| Crystal | Space group | Case | Theory | Remark | Result |
|---|---|---|---|---|---|
| amorphous form of ZrF4 | - | ligand transfer F* + AlCl(CH3)2 → Cl* + AlF(CH3)2, which hands Cl to a top Zr atom (originally bonded to 6 F), 1.39 nm² supercell | RPBE//r2SCAN+rVV10 | not checked against measurements; one site of one small amorphous model | adsorption energy before reaction (negative if bound) -0.18 eV; ΔE_rxn (separated reactants → separated products) 0.13 eV; reaction energy from the separated reactants to the adsorbed products, before desorption -0.21 eV; E_des(product) 0.34 eV |
| bixbyite In2O3 | - | P_{O} defect, charge +2, spin 1/2, about C1 symmetry, nucleus: P with 1 O at 1.61 Å and 3 In at 2.36 to 2.74 Å, part of the defect and with the most spin | r2SCAN on HSE06 geometries | this charge is never the stable one | atomic spin population (Voronoi partitioning) 0.577 electrons |
| cubic diamond (C) | - | Co_{C} defect, charge -2, spin 3/2, about Td symmetry, nucleus: C with 4 C at 1.49 to 1.56 Å, 2.56 Å from the atom with the most spin, mean of 12 alike | DFT-HSE06 | - | principal ¹³C hyperfine coupling constant of smallest magnitude -0.24 MHz; intermediate-magnitude principal value of the ¹³C hyperfine tensor -0.72 MHz; principal ¹³C hyperfine coupling constant of largest magnitude 2.08 MHz; core-polarization contribution to the ¹³C isotropic hyperfine coupling constant 0.19 MHz |
| metal-ferroelectric-metal stack of (001)-oriented Pca2_1 Hf0.5Zr0.5O2 and Si-terminated CoSi2(001) at zero bias | - | 8 cation planes thick, ordered alloy, fluorite-type CoSi2 strained to fit the film, abrupt single-domain model, polarization counted from cubic fluorite, with 1 O added for each outermost cation at its top interface | LDA on r2SCAN+rVV10 geometries | not checked against measurements; the electrode is strained by up to 5.1%; an electrode reconstructed; such voltages were far off in lab checks, mostly with the wrong sign | built-in potential difference at zero D field (electron SBH, top minus bottom) -0.17 V |
| Ga vacancy near the interface of SiO2 on polar Al0.25Ga0.75N | - | 5.8 Å into the Al0.25Ga0.75N from interface 1, the metal face, (0001), of Al0.25Ga0.75N against SiO2, at a site bonded to 4 N, Fermi level at the VBM of Al0.25Ga0.75N, against α-Ga | DFT-r2SCAN | one site in one model; the defect moves or rebonds away from this site; not converged with the cell's size; not checked against measurements | E_f (q = +2) 6.83 eV |
| H2PO4⁻ attack on cluster-modeled low-k organosilicate (Si(CH3)2(OH)-OSi(OH)3) in water with Si-O bond rupture | - | 3 additional explicit water molecules, 1 M etchant, associative mechanism | ωB97M-V/SMD//B3LYP-D4 | this method missed its lab check | Gibbs free energy of the reactant complex relative to the separated reactants at 25 °C -9.8 kJ/mol; free-energy difference at 25 °C (first intermediate, an adduct, minus separated reactants) 82.3 kJ/mol; Gibbs free energy of the second transition state (H transfer) relative to the separated reactants at 25 °C 93.2 kJ/mol; Gibbs free energy of the second intermediate (adduct) relative to the separated reactants at 25 °C 70.0 kJ/mol; free energy of TS3 with respect to the isolated reactants at 25 °C for Si–O bond cleavage with 2 hydrogen transfers 90.2 kJ/mol; ΔG(separated reactants → product complex) at 25 °C -1.0 kJ/mol |
| In-Zn-O in the amorphous phase (In:Zn at. ratio 2:1) | - | O atom (bonded to 3 In and 1 Zn; 3.65 Å from the defect) (the lower in coupling of 2 such) at interstitial H (charge -1; as a hydroxyl; nearest metals Zn at 2.5 Å, In at 2.5 Å, Zn at 2.5 Å, In at 2.9 Å and Zn at 3.1 Å) | DFT-r2SCAN | such values missed their lab check; a learned potential made the glass; it may ionize in a larger cell; metals trap two of the electrons, and in HSE06 such forms are almost never as stable as charge +1 | NQCC C_Q for ¹⁷O -2.52 MHz; asymmetry parameter of the nuclear quadrupole interaction 0.48 |
| amino-functionalized (001) facet of monoclinic-phase HfO2, carrying 3.8 NH2 bridges and 3.8 OH bridges per nm² | - | C atom (in C8H25N4Sn; bonded to 3 H and N; 1.7 Å above the adsorbate-free surface's top heavy atom; one of 6 alike) of reacted Sn(NMe2)4 (turned into C8H25N4Sn (with H from the slab, on Hf and N)), θ = 0.95 nm⁻² | r2SCAN on r2SCAN+rVV10 geometries | the surface is metastable, as it has a lower form; other products may be lower | atoms-in-molecules (AIM) charge on C in the ground state 0.43 e; Bader charge on C in the core-hole state, including the charge of the hole -0.79 e; screening electrons gained by the adsorbate with the core hole (Bader count, which overstates charge transfer) 0.15; initial-state C 1s CLS range over like atoms (max − min) 0.30 eV |
| pristine platinum (111) substrate | - | Mo atom (in C5MoO5; bonded to 4 C and O, and to 2 Pt of the surface) of reacted Mo(CO)6 (split into C5MoO5 (on Pt) and CO (on Pt)), θ = 0.94 nm⁻² | PBEsol ΔSCF on r2SCAN+rVV10 geometries | its lab check passed, but had no case like this; its calibration, in a metal, may not carry over; other products may be lower; less sure for a transition metal in a compound | Mo 3d5/2 core-level binding energy relative to E_F (calibrated against one experimental peak) 227.69 eV |
| ScAl | Pm-3m | Cu on Sc's site, rich limits set by the pure elements or spontaneous vacancies, ignoring other compounds | optB86b-vdW on r2SCAN geometries | not checked against measurements; may not be converged with the cell's size | dissolution energy of Cu from bulk Cu (Sc-rich) 0.82 eV; dissolution energy of Cu from bulk Cu (Al-rich) -0.13 eV |
| 4H-SiC | No. 186 | (Si_{C} + C_{Si}) complex, 4H structure, net charge +1, Cs-symmetric geometry | DFT-r2SCAN | - | mean separation of the defect's carbon atom from 3 neighbouring carbon atoms in a cell of 96 lattice sites sampled at one k-point 1.658 Å; bond length r(Si–C) at the defect centre (96-site cell, one-point Brillouin-zone sampling) 1.840 Å; total spin magnetic moment 1 μB |
| first saddle point for aqueous H2O2 cleaving the Si-O bond of SiF3-OSi(OH)3 (cluster model for SiO2), with the O-O bond of H2O2 unbroken | - | 3 further explicit waters, etchant at 1 mol/L, associative path; at this point: Si-O forms and H transfer | B3LYP-D4/C-PCM | - | length of the Si–O bond to the leaving group 1.597 Å; magnitude of the imaginary vibrational frequency 131 cm-1; length of the partially formed Si-O bond 2.243 Å; forming bond–leaving group bond angle 87 ° |
| loss of one H atom from adsorbed CH2C(CH2)NH to the surface, forming CH2C(CH2)N* and H*, on Al-terminated NiAl(100) | - | - | rev-vdW-DF2 | this method missed its lab check | activation barrier relative to the adsorbed reactant 1.24 eV |
| wurtzite AlN | P63mc | Hf on Al's site next to O on N's site, charge +1, spin 1/2, about C1 symmetry, nucleus: Al with 3 N at 1.89 to 1.90 Å and 1 O at 2.02 Å, 2.97 Å from the atom with the most spin | PBEsol on HSE06 geometries | - | ²⁷Al quadrupolar coupling constant 11.8 MHz; atomic spin population (Voronoi partitioning) 0.172 electrons |
| dissociation step *Hf(NH2)I → *HfI + *NH2 on the (100) facet of HfN terminated by both Hf and N | - | - | r2SCAN+rVV10//rev-vdW-DF2 | the same calculation in rev-vdW-DF2 missed its lab check | activation barrier relative to the adsorbed reactant 1.64 eV |
| an extra Ir atom in amorphous SiO2 of ordinary density, built by bond switching | - | charge +2, Fermi level at mid-gap, mean over cells' lowest sites | DD-PBE0 on r2SCAN geometries | not checked against measurements; the glass is a bond-switching model | incorporation energy relative to an isolated Ir atom -0.29 eV |
| interstitial O in the Ru(10-10) subsurface | - | weakest-bound O at 10.1 atoms/nm² (7/cell), most stable site at 2.15–4.3 Å depth, others still adsorbed | BEEF-vdW on rescaled rev-vdW-DF2 geometries | the same calculation in rev-vdW-DF2 missed its lab check on pure metals; metastable, as a structure with another adatom moved lies lower | E_rel with respect to O_ads 3.01 eV |
| dissociation step *SiHCH3 → *CH3 + *SiH on the (110) facet of CoSi2 terminated by both Co and Si | - | - | rev-vdW-DF2 | not checked against measurements | reaction energy relative to isolated adsorbed species, without coadsorbate interactions -0.04 eV |
| one F atom on free-standing monolayer h-BN with a six-atom hole (one ring) | - | translocation transition state | HSE06-D3(BJ) on r2SCAN+rVV10 geometries | the top is no saddle, but the path's highest minimum | total spin magnetic moment 1 μB; calculated zone-center energy gap in a periodic sheet of 66 atoms 0.46 eV |
| Ga-Zn-O in the amorphous phase (Ga:Zn at. ratio 2:1) | - | Ga atom (bonded to 4 O and 1 H; to 4 O without the defect; 1.62 Å from the defect) at an O vacancy holding one H (charge +1; as H on metal; the missing O was bonded to 2 Ga and 1 Zn; nearest metals Ga at 1.6 Å, Zn at 1.9 Å, Ga at 2.1 Å, Zn at 3.4 Å and Zn at 3.7 Å) | LAK on r2SCAN geometries | such values missed their lab check; a learned potential made the glass | ⁷¹Ga QCC (C_Q) -16.7 MHz |
| a-Al2O3/β-Ga2O3(-201) | - | O atom (bonded to 1 H at 1.03 Å and 3 Ga at 1.92 to 2.17 Å; bonded to the added H; 5.6 Å into the β-Ga2O3 from the interface) at an O vacancy with added 2 H (charge +4; 2.5 Å into the β-Ga2O3 from the interface) in a stack | HSE06 ΔSCF | atoms' shifts narrowly missed their lab check; one small model of the interface; the glass has partly ordered; includes a wider rearrangement of the stack; atoms move off their sites; the passivant doesn't stay bonded at the defect | ΔE_B(O 1s) relative to the mean line in defect-free β-Ga2O3 2.88 eV |
| near-interface Si vacancy in Al2O3/Si(001) | - | 4.6 Å into the Si from interface 2, the lower (001) face of Si against Al2O3, at a site bonded to 4 Si | DFT-r2SCAN | one site in one model; the same calculation in HSE06 missed its lab check | effective correlation energy U for defect charge q = +1 0.24 eV |
| NbSi2 | No. 180 | yttrium diffusion via vacancies, Nb-site substitutional–vacancy pair, vacancy also on the Nb site | DFT-r2SCAN | not checked against measurements; an upper bound; activation energies built on it missed their lab check | diffusion barrier along [001] 4.74 eV; upper bound on the migration barrier for three-dimensional diffusion 4.98 eV; energy of the highest solute–vacancy exchange transition state above the lowest-energy solute–vacancy pair 3.90 eV |
| rock-salt ZrN | Fm-3m | Rh on Zr's site | RPBE | not checked against measurements | lowest principal value of the force dipole tensor (positive when it dilates the crystal) 2.3 eV; second-largest principal component of the elastic dipole tensor (positive if the defect expands the lattice) 2.3 eV; largest principal value of the elastic dipole tensor (positive for lattice expansion) 8.0 eV |
| dissociation of NbCl5(C2H4)⁻ into NbCl4(C2H4) and Cl⁻ in the gas phase | - | - | ωB97M-V//ωB97X-D3(BJ) | not checked against measurements | 0 K dissociation energy 2.52 eV |
| GaN capped with SiO2 on its polar surfaces | - | Ga atom (bonded to 3 N at 1.87 to 1.89 Å; 3.1 Å from the defect's centre; 1.1 Å into the GaN from the interface at the Ga face (0001) of GaN) at an O vacancy with added F (charge +1; 1.0 Å into the amorphous SiO2 from the interface at the Ga face (0001) of GaN) in a stack | DFT-HSE06 | one small model of the interface | ground-state intrinsic atomic orbital charge q_IAO of Ga 0.96 e |
| solid C10H24B2N4 (SMILES CN(C)B(C#CB(N(C)C)N(C)C)N(C)C) | - | molecular solid, P-1, 4 f.u. per primitive cell | r2SCAN-D4//rev-vdW-DF2 | the same calculation in rev-vdW-DF2 missed its lab check on differences between like compounds | sublimation energy excluding zero-point and thermal contributions 114.4 kJ/mol; heat of sublimation at 298 K (approximated as static energy − 2RT) 109.5 kJ/mol; D4 term of the sublimation energy excluding zero-point and thermal effects 69.3 kJ/mol |
| gaseous SiCl2(NHMe2) | - | name: dichloro(dimethylamine)silicon | binary-encounter-Bethe (BEB) theory on Hartree-Fock orbitals with an ωB97M-V threshold | this method missed its lab check | maximum total ionisation cross section by electron impact 17.3 Å² |
| gas-phase dissociation Mg(OH)(Me-amd) → Mg(Me-amd) + OH | - | Me-amd: N,N'-dimethylacetamidinato | CCSD(T)//ωB97X-D3(BJ) | not checked against measurements | bond cleavage energy at 0 K 4.98 eV |
| pristine Ir(111) slab | - | band of the rock of CH3 bonded to C (mixed with the bend of CH bonded to two C and Ru; 2 modes per cell) at the reacting site after the step Ru(EtCp)2 → C14H17Ru* + H* (Ru(EtCp)2 dissociates at a C-H bond of an ethyl's CH3), 1.0 nm² surface cell | r2SCAN+rVV10 | the product may have lower forms | weight of the assigned motion in the band 34 % |
| Ga adatom on Au(111) | - | - | transition-state theory on PBEsol with r2SCAN+rVV10's prefactor | the same calculation in r2SCAN+rVV10 missed its lab check on barriers | single-path hopping rate in the most favourable direction at 25 °C 3.8e+10 s⁻¹; single-path hopping rate in the most favourable direction at 100 °C 8.2e+10 s⁻¹ |
| low-cristobalite SiO2(101) (single-silanol coverage: 4.9 nm⁻²) | - | gain peak (mostly the O-H stretch of hydrogen-bonded OH bonded to La and Si) in the infrared difference spectrum (after less before, reacting groups only, field normal to the surface, 20 cm-1 line width) of the step La-O-H* + HfCl4 → La-O-HfCl3* + HCl (earlier: LaCp3 binds at O-H and loses Cp as CpH, then H2O replaces the grafted group's Cp with OH, releasing CpH (twice)), 1.6 nm² surface cell | r2SCAN+rVV10 | such values missed their lab check in r2SCAN+rVV10; other bonds also changed, which the equation doesn't show; the product may have lower forms | band position (harmonic approximation) 3111 cm-1 |